According to MACE-MPA-0+D3(BJ) (machine-learned potential), neutral O in an interstitial position in Ge5SiN8 (F-43m, No. 216) (28-atom cell, μi = μi(pure element)) has an energy of formation of 1.81 eV.

According to PBEsol, the (100) surface of CuIn2PS2 (I-4m2) (6.0 Å film) has a specific surface energy of 0.66 J/m^2.